Simulation summary

In the lab, unstrained SZn (zincblende, F-43m) shows a band gap of 3.68 eV (300 K).
Q: What does DFT-PBE give for SZn (space group #186) (keeping the ZnSe lattice)?
A: The calculated direct band gap is 1.420 eV.